Compound, Case, Theory, Remark, Result
monolayer WS2 with an adsorbed Ru_6 cluster, "putative global minimum, unreacted with the surface", r2SCAN+rVV10, this method missed its lab check; rests on an intact structure that is metastable against reacting with the surface; its magnetic state differs between methods, binding energy relative to separate adsorbed clusters of 4 and 2 atoms (positive if bound) 3.40 eV
"6-atom Mo cluster on bare Si0.5Ge0.5(100), with buckled dimers (p(2×2))", "putative global minimum, unreacted with the surface", r2SCAN+rVV10, "this method missed its lab check; may include a change of the surface itself; an atom lies within the surface; a much lower form may have been missed; a larger cell may hold a lower, longer shape; rests on an intact structure that is metastable against reacting with the surface", binding energy relative to separate adsorbed clusters of 4 and 2 atoms (positive if bound) 0.56 eV
monolayer MoS2 with an adsorbed Mn_6 cluster, "putative global minimum, unreacted with the surface", r2SCAN+rVV10, this method missed its lab check; rests on an intact structure that is metastable against reacting with the surface, binding energy relative to separate adsorbed clusters of 4 and 2 atoms (positive if bound) 1.41 eV; binding energy relative to separate adsorbed clusters of 3 and 3 atoms (positive if bound) 1.39 eV
"Ru_6 on Si(111):CH3, one CH3 per outermost Si atom", "putative global minimum, unreacted with the surface", r2SCAN+rVV10, this method missed its lab check; a much lower form may have been missed; rests on an intact structure that is metastable against reacting with the surface, binding energy relative to separate adsorbed clusters of 4 and 2 atoms (positive if bound) 5.88 eV